| formula | symmetry | system | method | remark | result |
|---|---|---|---|---|---|
| NbMoSe2S2 | P-6m2, No. 187 | 2:2 superlattice | TPSS | doubtful | near-Fermi-level density of states (DOS, window half-width ≈ 0.4 eV) 0.416 states/eV per atom |
| AgAuPdSn | Pmn2_1, No. 31 | - | DFT (PBEsol) | - | density 12.72 g/cm³; mean nearest-neighbor separation 2.856 angstrom; a 4.676 angstrom; unit-cell parameter b 5.033 angstrom; unit cell dimension c 5.881 angstrom; average nearest-neighbor distance around Au (CN = 12) 2.909 angstrom |
| Al2B2N2AsP | P3m1 | 2 + 2 superlattice | DFT (PBEsol) | - | formation energy from the elements -0.70 eV atom⁻¹ |
| anti-K2NiF4-type Ca4As2O | - | - | DFT (PBEsol) | - | conduction-band effective mass 0.25 mₑ |
| HgGeO3 | R-3c | - | DFT (PBEsol) | - | density 9.918 g/cm³; mean nearest-neighbor separation 1.994 angstrom; a 5.320 angstrom; unit cell dimension c 13.16 angstrom; average nearest-neighbor distance around Ge (CN = 6) 1.937 angstrom |
| PdPtGeSi | Pmc2_1, No. 26 | 1:1 superlattice | r2SCAN meta-GGA | - | average nearest-neighbor distance around Pt (CN = 6) 2.558 angstrom |
| WSSe | - | atomically thin sheet, two monolayers stacked with a 180° twist, sulfur over hollow sites | HSE06 hybrid DFT | doubtful | ionisation energy 4.76 eV |
| stannite-type Cu2MnSnS4 | - | - | PET-OMat-S (machine-learned potential) | - | volume per atom 20.6 Å³/atom |